Within r2SCAN molecular dynamics, the recoil ejection of F from the surface of hydroxylated m-HfO2(-111) (terminal OH: 2.3 nm⁻², bridging OH: 2.3 nm⁻²) with 3.1 nm⁻² F replacing OH (kick along the outward normal to the F atom, which has 2 F-Hf bonds to the surface and lies 1.11 Å below the highest atom, 1.31 nm² cell at 0 K) (remark: not checked against measurements; the fragment may still share charge with the slab where its flight was stopped) is found to have an estimated final outward KE of ejected F following a recoil of 8.337 eV of 0.08 eV.